First-principles data

Cu2GeTe2S (space group Cc); r²SCAN+rVV10; shear modulus G 26 GPa; E 69 GPa
Ca5VO6 (space group C2/m); r2SCAN; shear modulus G 85 GPa; E 208 GPa